{"compound": "gaseous Hf(MeCp)Me(OMe)", "system": "name: methoxo(methyl)(methylcyclopentadienyl)hafnium", "method": "binary-encounter-Bethe (BEB) theory on G0W0 levels//ωB97X-D3(BJ)", "remark": "not checked against measurements", "total cross section for ionization by electron impact at 50 eV [Å²]": 28.0, "total cross section for ionization by electron impact at 70 eV [Å²]": 29.1, "total cross section for ionization by electron impact at 100 eV [Å²]": 28.0, "total cross section for ionization by electron impact at 200 eV [Å²]": 22.0, "total cross section for ionization by electron impact at 500 eV [Å²]": 12.8, "total cross section for ionization by electron impact at 1000 eV [Å²]": 7.74}
{"compound": "iridium", "space_group": "No. 225", "system": "cleavage along a (111) plane doped with Mn at Ir sites, Mn coverage 3.91 atoms nm⁻² or 1 per 4 primitive 1×1 cells, no net cell charge, cleavage through a 2.22 Å interlayer gap", "method": "DFT-r2SCAN", "largest magnetic moment on any atom after rigid separation by 0.25 Å [μ_B]": 3.67, "largest magnetic moment on any atom after rigid separation by 0.45 Å [μ_B]": 3.72, "largest magnetic moment on any atom after rigid separation by 0.65 Å [μ_B]": 3.76, "largest magnetic moment on any atom after rigid separation by 0.9 Å [μ_B]": 3.77, "largest magnetic moment on any atom after rigid separation by 1.4 Å [μ_B]": 3.78, "largest magnetic moment on any atom after rigid separation by 2.2 Å [μ_B]": 3.78}
{"compound": "O interstitial near where Al₂SiO₅ meets the (0001) face of GaN", "system": "0.4 Å into the amorphous Al2SiO5 from interface 2, the N face, (000-1), of GaN against Al2SiO5, bonded to 1 H + 1 N at charge 0, bonded to 2 Al at charge -2", "method": "TASK", "remark": "one site in one model; includes a wider rearrangement of the stack; the defect moves or rebonds away from this site; the same calculation in HSE06 missed its lab check", "E(0/-2) − EV, with EV of GaN [eV]": 0.06}
{"compound": "reaction Ru(C6H6)(tmm)* → Ru(cyclo[CCHCHCHCHCH])(tmm)* + H* on Ru(0001)", "system": "tmm: trimethylenemethane", "method": "harmonic transition-state theory on r²SCAN+rVV10//rev-vdW-DF2", "remark": "the same calculation in rev-vdW-DF2 missed its lab check on barriers; an adsorbate's ring lies on the surface, and has nearly left its metal", "log10 of the reverse rate constant in s⁻¹ at 300 °C, per site at unit coverages": -24.2}
{"compound": "amorphous Ga-Zn-O with Ga:Zn = 1:1", "system": "O atom (bonded to 2 Ga and 2 Zn; to 1 Ga and 2 Zn without the defect; 2.74 Å from the defect) at interstitial H (charge -1; as a hydroxyl; nearest metals Ga at 2.4 Å, Zn at 2.5 Å, Zn at 2.5 Å, Ga at 2.8 Å and Ga at 3.0 Å)", "method": "DFT-r2SCAN", "remark": "such values missed their lab check; a learned potential made the glass; metals trap two of the electrons", "¹⁷O quadrupolar coupling constant C_Q [MHz]": -3.05, "η (EFG)": 0.81}
{"compound": "amorphous SiO₂ slab bearing 4.1 OH per square nanometer of surface", "system": "band of the Hf-O stretch of OH bonded to Hf (the lower in wavenumber of 2 such; one mode per cell) at the reacting site before the step O-H* + O-Hf(OH)3* → (O)2Hf(OH)2* + H2O (earlier: HfCl4 binds at O-H and loses Cl as HCl, then H2O replaces the grafted group's Cl with OH, releasing HCl (three times)), 1.5 nm² per periodic cell", "method": "DFT-PBEsol", "remark": "one small patch, and a learned potential made the glass", "bond length averaged over the stretching bonds [Å]": 2.007}
{"compound": "amorphous In-Ga-O with In:Ga = 2:1", "system": "hydroxyl's O at interstitial H (charge -1; with two electrons trapped on metals)", "method": "LAK ΔSCF on r²SCAN geometries", "remark": "a learned potential made the glass; most sites may ionize in a larger cell; some sites aren't minima in HSE06; some sites include a lasting rearrangement of the glass; most sites are probably less stable than at charge +1", "O 1s ΔBE spread (1σ over 33 sites) [eV]": 0.52}
{"compound": "ZnO(0001) (wurtzite, hydroxylated, 5.6 bridging OH per nm²)", "system": "reaction O-ZnCl* + H2O → O-Zn(OH)* + HCl (co-reactant's ligand exchange; following O-H* + ZnCl2 → O-ZnCl* + HCl; the grafted Zn is bonded to one O and one OH of the surface), A_cell = 1.08 nm²", "method": "r²SCAN+rVV10", "remark": "not checked against measurements; includes a rearrangement of the surface; the polar slab has an unscreened field; the reference surface relaxed to a lower form; the surface rearranged as it relaxed", "reactant Ead (negative for exothermic adsorption) [eV]": -1.55}
{"compound": "Ti₂AlN", "space_group": "No. 194", "system": "gallium diffusing by the vacancy mechanism, on the Al sublattice, in a pair with one Al vacancy", "method": "DFT-r2SCAN", "remark": "this method missed its lab check", "activation energy of diffusion at a fixed vacancy concentration [eV]": 0.70}
{"compound": "the aqueous cleavage of the Si-H bond of Si(SiH3)2F-H (a cluster model of silicon) by acid hydrolysis with H3O⁺", "system": "3 further explicit waters, etchant at 1 mol/L, associative path", "method": "LC-ωPBE-D3(BJ)/SMD//B3LYP-D4", "remark": "this method missed its lab check; the change with temperature is unreliable; probably too high, as the hydronium must stay beside the bond", "log10 of the reaction rate per bond in 1/s from the Eyring equation at 80 °C with 1 M etchant": -4.9, "log10 of the reaction rate per bond in 1/s from the Eyring equation at 160 °C with 1 M etchant": -3.3}
{"compound": "4H-silicon carbide", "system": "complex formed by nitrogen at an interstitial site and a silicon-on-carbon antisite, 4H polytype, charge +1, C1 symmetry, local vibrational mode: the 3rd highest of 5, in a phonon gap", "method": "HSE06 at r²SCAN's lattice", "remark": "its lab check passed, but had no case like this", "harm. freq. [cm^-1]": 700}
{"compound": "amorphous ZrSiO4", "system": "reaction Zr-O + NH3 → Zr-NH2 + H-O of one molecule with one Zr-O bond, at one 2.19 Å bond picked as typical, with the attacked Zr bonded to 7 O, and the leaving O to 1 Si and 2 Zr at angles of 102° and 105° to the bond", "method": "r²SCAN+rVV10", "remark": "a learned potential made the glass; other bonds change too; leaves out any barrier to the bond's final parting; includes a lasting rearrangement of the glass", "change in zero-point energy from the isolated gas molecule and empty glass to the transition state [eV]": 0.02}